DFT results

crystal	symmetry	method	shear modulus (Hill average) [GPa]	Young's modulus (Hill average) [GPa]	elastic constant C11 [GPa]	elastic constant C12 [GPa]	elastic constant C13 [GPa]	elastic constant C33 [GPa]
LiSrAs	P4/nmm	PET-MAD-S 1.6 (machine-learned potential)	27.66	67.75	88.59	17.21	28.06	51.94